DFT results

Q: What does PBEsol give for Y₂SbO₂ in I4/mmm, No. 139 (on the lattice of Y2BiO2)?
A: The lowest optical phonon frequency at Γ (imaginary shown as negative) is 62.34 cm-1.